| Crystal | Space group | System | Theory | Result |
|---|---|---|---|---|
| monoclinic Ni2Fe2Co2Pd | Pm | - | HSE06 | magnetic moment 1.72 μB per atom |
| tetragonal MoGa3 | P4_2/mnm | substitutional aluminum impurity at the gallium site (3-fold site), sublattice concentration 1/24 | r²SCAN+D3(BJ)-ATM | substitution energy 0.07 eV |
| rhombohedral AlSe (aluminium monoselenide) | R-3m | - | r²SCAN+D3(BJ) | elastic constant C44 8.42 GPa; Poisson's ratio (Hill average) 0.251 |
| monoclinic BaAgVTe3 | P2_1/m | - | PBEsol | volume 27.6 Å³ per atom |